Task: estimate the HSE06 result for a Fe_i center in monoclinic hafnium dioxide (charge +1, spin 3/2, about Ci symmetry, nucleus: Hf with 7 O at 2.03 to 2.26 Å, 4.68 Å from the atom with the most spin, mean of 2 alike) (remark: hardly checked against measurements for such a metal; the isotropic part lacks core polarization).
Answer: isotropic hyperfine coupling constant of ¹⁷⁷Hf 0.71 MHz and b(¹⁷⁷Hf) in A∥ = a + 2b 0.12 MHz